Calculated properties

the loss of one Cl from adsorbed cyclopentadienyltitanium trichloride to AlH(CH3)2* producing CpTiCl2* and AlH(CH3)2Cl* on Al-terminated γ-TiAl(110) was studied in RPBE//rev-vdW-DF2 (remark: may include the slab's own magnetism; DFT didn't follow the whole path), where its activation energy Ea (reference: reactants adsorbed separately) equals 0.67 eV. Within r²SCAN with HSE06 band edges, a H_i center in rutile GeO2 (atoms exchanged with reservoirs of the pure elements) (remark: not checked against measurements) is found to have a formation energy with the Fermi level at midgap of -0.31 eV and a defect charge state q (EF at midgap) of 1 e.